{"compound": "LiTiCoSi", "space_group": "F-43m", "method": "DFT (r2SCAN)", "volume per atom [Å³ per atom]": 12}
{"compound": "β-triuranium octaoxide", "measured": "density = 8.38 g/cm³ (β, orthorhombic)", "method": "r2SCAN+U", "E_hull [meV atom⁻¹]": 0.0, "ρ_calc [g/cm³]": 8.23}
{"compound": "Lu₂PoS₂", "space_group": "Immm", "method": "r2SCAN+rVV10", "average Bader volume of Lu [Å³]": 14.6, "average Bader volume of Po [Å³]": 52.2, "average Bader volume of S [Å³]": 30.7}
{"compound": "MgZn₂Br₆·6H₂O", "space_group": "Immm", "method": "r2SCAN+rVV10", "mean atoms-in-molecules (AIM) charge on Mg [e]": 1.79, "mean atoms-in-molecules (AIM) charge on Zn [e]": 1.04, "mean atoms-in-molecules (AIM) charge on O [e]": -1.27, "mean atoms-in-molecules (AIM) charge on H [e]": 0.61, "mean atoms-in-molecules (AIM) charge on Br [e]": -0.59}
{"compound": "radium yttrium oxide (Ra₃Y₄O₉)", "space_group": "R32", "method": "DFT (r2SCAN)", "formation energy per atom [eV/atom]": -3.4}
{"compound": "praseodymium gadolinium silver oxide (PrGdAg₂O₄)", "space_group": "P-3m1", "method": "hybrid DFT (HSE06)", "remark": "4f levels left out", "calculated VBM–CBM gap [eV]": 3.9}
{"compound": "intermetallic Ba₄NiGa₃", "space_group": "Pmm2", "method": "DFT (r2SCAN)", "ε1 at 633 nm": 2.7, "imaginary dielectric function ε2(633 nm)": 15}
{"compound": "LaFeGeSi", "space_group": "P2₁/m", "method": "DFT (r2SCAN)", "ρλ along the worst axis [×10⁻¹⁶ Ω m²]": 50.2}